First-principles data

Task: estimate the r2SCAN+rVV10 result for the reaction O-H* + SiH2(NEt2)2 → O-SiH2(NEt2)* + HNEt2 (first ligand exchange) on hydroxylated wurtzite ZnO(10-10) with 3.0 singly coordinated (terminal) OH, 3.0 bridging OH and 3.0 H2O per nm² (1.34 nm² surface cell) (remark: not checked against measurements; the by-product is still bonded).
Answer: E_rxn with the gaseous product still adsorbed, relative to the separated reactants -0.73 eV and E_des of the gaseous product 0.89 eV

Q: What does optB88-vdW//rev-vdW-DF2 give for the reaction Ru(CH2CHCHCH2)(CO)3(g) + 3/8 (CH3)3CNH2(g) → Ru(s) + 11/8 CH2CHCHCH2(g) + 3/8 CH3CCH(g) + 3/2 CO2(g) + 3/8 HCN(g) (remark: this method missed its lab check, putting depositions too far uphill)?
A: The reaction energy (electronic) is 1.33 eV, the Gibbs free energy change at 200 °C for gaseous reactants and products each at 1 bar is -0.33 eV, the Gibbs free energy change at 300 °C for gaseous reactants and products each at 1 bar is -0.65 eV and the Gibbs free energy change at 400 °C for gaseous reactants and products each at 1 bar is -0.97 eV.

Q: What does LAK on r2SCAN geometries give for an O atom (bonded to 3 Ga; 2.53 Å from the defect) at an O vacancy holding two H (charge 0; as two H on metals; the missing O was bonded to 3 Ga; nearest metals Ga at 2.0 Å, Ga at 2.1 Å, Ga at 2.5 Å, Ga at 3.4 Å and In at 3.5 Å) in amorphous In-Ga mixed oxide with a molar In-to-Ga ratio of 1:5 (remark: such values missed their lab check; a learned potential made the glass)?
A: The ¹⁷O quadrupolar coupling constant C_Q is 5.85 MHz.

Q: What does DD-RSH-CAM give for boron in an interstitial position in zinc-blende GaP (remark: a charge may not be stable; a lower state may be missing; a further charge may be stable; this method missed its lab check)?
A: The most positive stable charge state is 3 e.

Q: What does DD-r2SCAN give for Y on C's site in C (space group Fd-3m) (net spin 1 μB at charge 0 and 0 μB at charge -1)?
A: The generalised configuration coordinate offset ΔQ between the 0 and -1 charge states is 2.96 amu^½ Å and the largest atomic displacement between the 0 and -1 charge states is 0.29 Å.

Q: What does HSE06 on r2SCAN+rVV10 geometries give for Ti in place of Hf at the 180° domain wall on (010) in polar orthorhombic (Pca21) Hf0.5Zr0.5O2 (with the tetragonal pattern kept and the polar layers in register, cations ordered in planes that alternate along c, charge 0, defect at (0, 0, 0) of the non-polar parent's cell, one defect per 53 Å² of wall, wall moving with oxygen staying in its cation tetrahedron) (remark: not checked against measurements)?
A: The activation energy for the domain wall to step through the defect (easier direction) is 0.065 eV, the ΔE‡ of the domain-wall step through the defect, harder direction is 0.223 eV, the E_a for domain-wall motion past the defect (overall, easy direction) is 0.436 eV, the overall DW propagation barrier across the defect site (harder direction) is 0.438 eV and the pristine-wall migration barrier for the same area of wall is 0.145 eV.

Q: What does HSE06 on r2SCAN geometries give for an O atom (bonded to 2 In and 2 Zn at 1.91 to 2.22 Å) in amorphous In-Zn mixed oxide with a molar In-to-Zn ratio of 1:3 (defect-free, melt-quenched sample 7) (remark: such values missed their lab check; a learned potential made the glass)?
A: The ¹⁷O quadrupolar coupling constant C_Q is 4.07 MHz.

Q: What does PBEsol ΔSCF on r2SCAN+rVV10 geometries give for a C atom (in C12H33HfN4; bonded to 3 H and N; C-N 1.47 Å) of reacted Hf(NEtMe)4 (turned into C12H33HfN4 (with H from the slab, on Hf and O)) on hydroxylated monoclinic HfO2(-111), with 2.3 terminal OH, 2.3 bridging OH and 2.3 H2O per nm² (coverage 0.76 per nm²) (remark: its lab check passed, but had no case like this; other products may be lower)?
A: The binding energy E_b of the carbon 1s level with respect to the vacuum level of the surface without adsorbates (calibrated to one measured line) is 290.68 eV.

Q: What does optB88-vdW//rev-vdW-DF2 give for the elementary step Ni(CH2CHCH2)2* → Ni(CH2CHCH2)(CH2CHCH)* + H* on the Si termination of NiSi2(111) at 7.8 nm⁻² Cl precoverage (surface cell area 1.15 nm²) (remark: the same calculation in rev-vdW-DF2 missed its lab check on clean surfaces' barriers; the surface itself rearranges; the layer rearranges into a higher form than its reference, and a lower one may exist; it binds differently on the clean surface)?
A: The ΔΔE_TS (covered − clean, each vs. gas phase) is 3.04 eV.

Q: What does r2SCAN meta-GGA give for an O atom (bonded to 2 Ga and 1 Zn; 2.83 Å from the defect) at interstitial H (charge -1; as H on metal; nearest metals Ga at 1.6 Å, Zn at 2.2 Å, Zn at 2.8 Å, Ga at 2.9 Å and Ga at 3.0 Å) in amorphous Ga-Zn mixed oxide with a molar Ga-to-Zn ratio of 5:1 (remark: such values missed their lab check; a learned potential made the glass; usually not the lowest form at this charge)?
A: The ¹⁷O quadrupolar coupling constant C_Q is 5.05 MHz and the quadrupolar asymmetry is 0.43.

Q: What does r2SCAN+rVV10 give for a 2-atom Rh cluster on W(110), with half a layer of O in threefold hollows (2×1) (lowest form found, including any reaction with the surface) (remark: it reacts with the surface, and a lower structure may well be missing)?
A: The r_min(Rh-Rh) within the cluster is 3.17 Å, the nearest-neighbour distance to surface W is 2.43 Å, the sum of the Bader charges of the cluster atoms is -1.08 e and the cluster–substrate binding energy excluding the relaxation of the detached cluster (positive = bound) is 10.02 eV.

Task: estimate the harmonic transition-state theory on RPBE//rev-vdW-DF2 result for the dissociation of adsorbed NbBr5 into adsorbed NbBr4 and adsorbed Br on the Si-terminated (10-12) surface of NbSi2 precovered with 6.5 Br per nm² (surface cell area 1.53 nm²) (remark: the surface itself rearranges; the barrier may be far too high, as the top wasn't joined to the reactant; any barrier to entering the layer is left out; no saddle, as the path falls straight to the products; may be too fast, as any rise to the separated fragments isn't counted).
Answer: log10(s_r) at 300 °C, with s_r the reactive sticking coefficient without blocking by the layer -14.9

Task: estimate the HSE06 hybrid DFT result for interstitial H near the interface of SiO2 on relaxed Si0.25Ge0.75(001) (8.6 Å from interface 1 toward the Si0.25Ge0.75 bulk, bonded to 1 Ge and 1 Si when q = +1, to 1 Si when q = -1) (remark: one site in one model; this method missed its lab check; includes rebonding).
Answer: mass-weighted structural difference between the equilibrium geometries in charge states +1 and -1 7.9 amu^½ Å

Q: What does r2SCAN + T-matrix give for a titanium-for-magnesium substitution in MgO (space group Fm-3m) (q = +1, 1 unpaired spin) (remark: not checked against measurements; the defect's scattering is probably a little low; a charged defect's resonance can depend on the cell's size; leaves out scattering by the defect's spin or reorientation)?
A: The lowest resonant phonon-scattering frequency, sharp or broad, from the scattering phase shifts is 13 THz.

Q: What does PBEsol on r2SCAN geometries give for gallium in place of an copper atom in amorphous Cu50Ta50 (mean value over the sites sampled) (remark: not checked against measurements; a learned potential made the glass; only 2 sites gave a value)?
A: The formation energy of the substitutional atom, bulk Ga and Cu references is -0.57 eV.

Task: estimate the RPBE result for Al diffusion along the Σ11 (332)[1-10] symmetric tilt grain boundary in fcc Cu (remark: the same calculation in r2SCAN missed its lab check).
Answer: solute segregation energy from the preferred site in bulk copper (negative for binding) -0.07 eV